DFT results

alpha-alane (AlH3) (under 15 GPa pressure) was studied in vdW-DF-C09, where its electron band mass equals 0.35 mₑ. Within HSE, trigonal Hg2Mn2SeTe3 (space group P3m1, no. 156) (in the unit cell of Hg2Zn2SeTe3) is found to have a largest atomic spin magnetic moment of 4.507 μ_B. monoclinic TaW7 (space group C2/m, no. 12) was studied in TM, where its electronic DOS in a window of about ±0.2 eV centered on the Fermi energy equals 0.361 states/eV per atom. orthorhombic Mn3Co2Ni7 (space group Pmmm, no. 47) (under 8 GPa pressure) was studied in GGA-PBEsol, where its largest Mn–ligand distance in the first coordination shell equals 2.461 angstrom and its relative change in volume ΔV/V_0 equals -3.599 %.